Computed values

Ti-W compound TiW$_4$ (Fmmm), (010) face, 4.5 Å film by PET-MAD-S 1.6 (machine-learned potential) -> surface energy 3.20 J m⁻²